{"compound": "AlNTi2", "space_group": "P63/mmc", "system": "lanthanum-for-titanium substitution (LaTi)", "method": "PBEsol on r2SCAN geometries", "remark": "not checked against measurements", "dissolution energy of La with elemental bulk La and Ti as reference states [eV]": 3.63}